Simulation summary

Formula  Case  Functional  Remark  Optical (conductivity) effective mass of electrons [m_0]  ħω_p [eV]
Zn2SnO4 (P4122) doped to 3.1×10²¹ cm⁻³ with Ta on the Sn sublattice (25% of sites)  regularly spaced neutral dopants, constrained to the pristine r2SCAN cell, no SO coupling  r2SCAN meta-GGA  the same calculation in HSE06 missed its lab check; the mass is rough, as the band is strongly mixed  0.761  2.36
2H-MoSe2:Re (P63/mmc, [Re] = 6.7×10²⁰ cm⁻³, 4.17% of Mo sites)  bulk layered compound, periodic impurities in the neutral charge state, lattice vectors from r2SCAN+rVV10 before doping, SOC off  LAK on r2SCAN+rVV10 geometries  the same calculation in HSE06 missed its lab check; the sampled k-points may miss some valleys  0.688  1.16